DFT results

- hydrogen interstitial (H_i) in amorphous Ga-Zn oxide with Ga:Zn = 1:2, EF at the CBM, referenced to ½H2: HSE06 (relaxed in HSE06) (remark: a learned potential made the glass; not checked against measurements) σ(E_f) at the most stable site across samples, q = +1 0.22 eV, std. dev. over samples of E_form at the lowest-energy site (charge -1, hydride sites only at charge -1) 0.26 eV